According to DFT (PBEsol), RuNi3Si8 in Cmmm (+0.5% biaxial strain in the (001) plane) has a maximum distance from Ru to its first-shell neighbors of 2.403 Å and an ε$_{⊥}$ (normal to the (001) plane) of -0.465 %.

At the DFT (r2SCAN) level, CoIrRuTa in Pmmm (ε_[100] = +0.8%, uniaxial) shows a maximum distance from Ru to its first-shell neighbors of 2.702 Å and a mean strain normal to the load axis of -0.304 %.

At the DFT (PBE) level, RuCo2NiSi8 in C2/m (-0.5% biaxial strain in the (010) plane) shows a maximum distance from Ru to its first-shell neighbors of 2.456 Å and an ε$_{⊥}$ (normal to the (010) plane) of 0.535 %.

According to DFT (PBE), Pt$_{3}$RuSi$_{4}$Zr$_{4}$ in Pm (ε_[010] = +1%, uniaxial) has a maximum distance from Ru to its first-shell neighbors of 2.484 Å and a mean strain normal to the load axis of -0.313 %.